IrAsSe (Pca2_1)
functional: r2SCAN
elastic constant (C44): 91.7 GPa
elastic constant (C55): 91.4 GPa
elastic constant (C66): 92.1 GPa

Ti2V2O7 (P1)
functional: r²SCAN+U
mean electron mass: 4.40 m_e